- clean TiN(100), reaction [C6H6O3P]* + Ru(tmm)(CO)3 → [C6H6O3P]Ru(tmm)(CO)2* + CO (Ru(tmm)(CO)3 = tricarbonyl(trimethylenemethane)ruthenium) at a full inhibitor layer of phenylphosphonic acid (bound by PhPO3H2 → PC6H6O3* + ½ H2; 4.5 per nm²), less one molecule per cell,, 1.78 nm² cell: r²SCAN+rVV10 (remark: not checked against measurements; a higher saddle may lie on the way) transition-state energy (relative to the separated reactants) 2.33 eV, activation barrier (from the adsorbed state) 2.93 eV
- a-HfO2 slab with 6.7 surface OH per nm², ZrCl4 adsorbed on a full inhibitor layer of aniline (bound by aniline + OH* → C6H6N* + H2O; 4.2 per nm²), 1.19 nm² cell: HSE06-D3(BJ)//r²SCAN+rVV10 (remark: not checked against measurements; one patch of a glass that a learned potential made) molecular adsorption energy (negative if bound) -0.71 eV
- bare (111) face of copper, reaction [C2H3O2]* + HfCp2Me2 → Me* + [C2H3O2]Hf(C5H5)2Me* (HfCp2Me2 = bis(cyclopentadienyl)dimethylhafnium) at a full inhibitor layer of acetic acid (bound by AcOH → C2H3O2* + ½ H2; 6.7 per nm²), less one molecule per cell,, 1.48 nm² cell, gas at 10 Pa: transition-state theory on r²SCAN+rVV10 (remark: not checked against measurements; from a constrained structure, not a true saddle; with estimated vibrations) Arrhenius activation energy of the reaction from the adsorbed state (250 °C) 0.46 eV, log10 of the prefactor of the reaction from the adsorbed state in s⁻¹ (250 °C) 12.0, log10 of the rate constant of the reaction from the adsorbed state in s⁻¹ (250 °C) 7.6, log10 of the reverse rate constant in s⁻¹ (250 °C) -0.9, log10 of the forward rate per site in s⁻¹, ignoring the reverse reaction (250 °C) -1.5
- bare (110) face of tungsten, inhibitor layer of (dimethylamino)dimethyl(3,3,3-trifluoropropyl)silane (bound by SiMe2(C2H4CF3)(NMe2) → SiC6H13NF3* + CH3*), 1.48 nm² cell: RPBE//r²SCAN+rVV10 (remark: r2SCAN+rVV10 missed its lab check on layers' densities and losses; this form may be reached only by further steps) saturation coverage (until sites run out or further molecules gain over 0.7 eV less than the first) 1.3 molecules per nm²